Zr2CN in P-3m1 | DFT-PBE | formation energy: -1.36 eV/atom
NaCuPdH₄ in I4̄m2, no. 119 | DFT-PBE | formation energy: 0.05 eV/atom